First-principles data

When trigonal Hf3CN2 [P-3m1] (+2% strain applied along the [0001] axis) is calculated with PBE, the density of states within about 0.2 eV of the Fermi energy is 0.262 states/eV per atom. We ran PBEsol on rhombohedral BiTiO3 [R3m] and found that its density of states within about 0.2 eV of the Fermi energy is 0.589 states/eV per atom. When MnBi2P2I2 [R-3m] is calculated with LDA (remark: doubtful), the density of states within about 0.2 eV of the Fermi energy is 0.350 states/eV per atom and the electron spin polarization in an energy window around E_F is -15.03 %. When tetragonal BaCrSb2 [I4/mmm] (P = 6 GPa) is calculated with r2SCAN, the density of states within about 0.2 eV of the Fermi energy is 0.602 states/eV per atom and the highest spin magnetic moment among all atomic sites is 3.506 Bohr magnetons. When Pt2CuAl6 [P-3m1] is calculated with PBEsol, the density of states within about 0.2 eV of the Fermi energy is 0.339 states/eV per atom. When cubic ordered MnHg0.5Cd0.5 [Fm-3m] is calculated with AM05, the density of states within about 0.2 eV of the Fermi energy is 0.576 states/eV per atom, the ⟨v_F⟩ is 4.097 10⁵ m/s and the highest spin magnetic moment among all atomic sites is 3.793 Bohr magnetons. We ran PBE on VPd2Te4Se2 [P3m1] and found that its density of states within about 0.2 eV of the Fermi energy is 0.597 states/eV per atom, its electron spin polarization in an energy window around E_F is 48.75 % and its highest spin magnetic moment among all atomic sites is 1.733 Bohr magnetons. We ran LDA on TiMoN2 [P-6m2] (+1.6% biaxial strain in the (0001) plane) and found that its density of states within about 0.2 eV of the Fermi energy is 0.394 states/eV per atom, its ⟨v_F⟩ is 2.052 10⁵ m/s, its E_strain is 12.00 meV/atom and its average in-plane stress (tensile positive) is 12.06 GPa.